DFT results

r2SCAN+U gives FrCoTiOF5 in Imma an electric field gradient Vzz at Fr of 4.23 ×10²¹ V/m², a francium electric field gradient (EFG) asymmetry parameter of 0.06, an electric field gradient Vzz at Co of 8.90 ×10²¹ V/m², a cobalt electric field gradient (EFG) asymmetry parameter of 0.71, an unsigned quadrupole coupling constant (QCC) of Co of 90.4 MHz and a max. NQR freq. (Co) of 18.3 MHz. DFT (r2SCAN) gives Zn12Cu6Ni in R-3, #148 a first-neighbor distance r(Ni–Zn) of 2.50 Å, a first-neighbor distance r(Cu–Zn) of 2.51 Å and a first-neighbor distance r(Ni–Cu) of 2.51 Å.